Computed values

| crystal | symmetry | system | method | remark | result | experimental value |
|---|---|---|---|---|---|---|
| Ta2O5 | Pmmn | Si substituting for O (site 1 of 3), 5% Si | HSE12s | - | calculated largest energy gap near the Fermi level 1.734 eV; calculated occupied-unoccupied gap 0.854 eV | undoped Ta2O5 (phase not stated): band gap = 4.0 eV (approximate) |
| Al3CoNi3Pt | Pm, #6 | neutral Al monovacancy (site 1 of 3), 24-atom simulation cell | DFT-r2SCAN | - | mean density of states in a window of roughly ±0.4 eV centred on E_F 0.685 states/eV per atom | - |
| CaNi3Si2 | P6/mmm | neutral N interstitial, 36-atom cell, from the pure elements | DFT-PBEsol | - | formation enthalpy 0.13 eV | - |
| Hg2MgSe3 | Imm2, #44 | - | DFT-PBEsol | - | formation energy per atom -0.53 eV atom⁻¹ | - |
| BaAg4Sb2 | P42/mnm | (100) surface, 12.7 Å film | WC | - | calculated bandgap energy 0.00 eV | - |
| Al3Mn4 | - | film, in (001) orientation,, ~10 Å thick ({100} of the parent cubic lattice) | mBEEF | - | work function Φ 3.68 eV | - |
| Ga5P3Se3 | Pm, #6 | substitutional Cl impurity at the Se site (3-fold site), substitution level 1/9 | DFT (LDA) | doubtful: it includes the strain energy of another functional's geometry | substitution energy 0.54 eV | - |
| AlSb (110) surface | P42/mnm, #136 | film 13.3 angstroms in thickness | DFT-PBEsol | - | ionization potential (IP) 4.94 eV | AlSb (F-43m): ionisation energy = 5.15 eV (single crystal, (110) face, photoelectric threshold) |
| Hf3Zr2TaN6 | P3m1 | neutral Ta-on-Hf antisite (site 3 of 3), 48-atom cell | DFT-HSE06 | - | mean density of states in a window of roughly ±0.4 eV centred on E_F 0.216 states/eV per atom | - |
| Al5As4In2P3 | P1, #1 | neutral P monovacancy (next to 1 Al and 3 In), 42-atom simulation cell | PBEsol+D3 | - | calculated largest energy gap near the Fermi level 0.297 eV; calculated occupied-unoccupied gap 0.000 eV | - |
| Cd2MgSe5Zn2 (11-20) surface | R3m, #160 | film 4.1 angstroms in thickness | BLYP | doubtful: it includes the strain energy of another functional's geometry | specific surface energy 0.20 J/m² | - |
| AlCa3Mg2 (110) surface | P4/mmm, #123 | film 10.8 angstroms in thickness | DFT-HSE06 | - | work function Φ 3.12 eV | - |
| Ir3Ni | P-6m2 | (11-20) surface, 6.7 Å film | BLYP | - | mean density of states in a window of roughly ±0.2 eV centred on E_F 1.612 states/eV per atom | - |
| LuS3Y | Cmcm, #63 | - | DFT-r2SCAN | - | formation energy per atom -2.37 eV atom⁻¹ | - |
| ferroelectric AsCsH2O4 | - | - | TPSS | doubtful: it includes the strain energy of another functional's geometry | formation energy per atom -1.33 eV atom⁻¹ | - |
| CGaV2 (11-20) surface | R-3m, #166 | film 8.7 angstroms in thickness | MS0 | - | mean density of states in a window of roughly ±0.2 eV centred on E_F 0.637 states/eV per atom | - |